| Formula | Symmetry | expt. | Functional | Calculated E_gap [eV] |
|---|---|---|---|---|
| ZnLi2GeS4 | I-42m | ZnLi2GeS4 (β, monoclinic, Pc): band gap 3.49 eV | HSE06 | 3.38 |